Formula; Space group; lab value; Method; Result
CuTa2P3F3; Cm, no. 8; -; PBE+D3(BJ); "mass density 6.523 g/cm^3; mean nearest-neighbour distance 2.156 Å; lattice parameter a 13.33 Å; b 2.736 Å; c-axis lattice parameter 8.741 Å; lattice angle β of the conventional cell 113.2 degrees"
Li3Te4SbO12; P1; -; GGA-PBE; "mass density 4.744 g/cm^3; mean nearest-neighbour distance 1.927 Å; lattice parameter a 5.686 Å; b 6.580 Å; c-axis lattice parameter 8.011 Å; mean distance between the antimony site and the 5 closest atoms 2.025 Å"
Ta3ZrC4; Cmmm, no. 65; -; r²SCAN; "mass density 12.25 g/cm^3; mean nearest-neighbour distance 2.241 Å; lattice parameter a 6.401 Å; b 9.046 Å; c-axis lattice parameter 3.193 Å; mean distance between the zirconium site and the 6 closest atoms 2.300 Å"
NbMo3S8; Pmm2; -; r2SCAN+D3(BJ); "mass density 4.851 g/cm^3; mean nearest-neighbour distance 2.410 Å; lattice parameter a 3.214 Å; b 12.18 Å; c-axis lattice parameter 5.572 Å; mean distance between the niobium site and the 6 closest atoms 2.441 Å"
Li2GeWO6; P4/m; -; GGA-PBEsol; "mass density 6.009 g/cm^3; mean nearest-neighbour distance 1.978 Å; lattice parameter a 5.166 Å; c-axis lattice parameter 3.793 Å; mean distance between the germanium site and the 6 closest atoms 1.894 Å"
SnHfO4; I41md, no. 109; -; GGA-PBE; "mass density 7.876 g/cm^3; mean nearest-neighbour distance 2.091 Å; lattice parameter a 6.853 Å; c-axis lattice parameter 6.486 Å; mean distance between the hafnium site and the 6 closest atoms 2.095 Å"
TaWO5; Amm2, no. 38; -; GGA-PBEsol; "mass density 7.808 g/cm^3; mean nearest-neighbour distance 1.919 Å; lattice parameter a 3.831 Å; b 3.819 Å; c-axis lattice parameter 12.93 Å; mean distance between the tantalum site and the 6 closest atoms 1.995 Å"
hexagonal perovskite BaVS3; -; density = 4.28 g/cm³ (hexagonal, X-ray diffraction), a = 6.72, c = 5.61 Å (hexagonal, 298 K); GGA-PBE; "mass density 4.227 g/cm^3; mean nearest-neighbour distance 2.574 Å; lattice parameter a 6.722 Å; c-axis lattice parameter 5.712 Å; mean distance between the vanadium site and the 6 closest atoms 2.377 Å"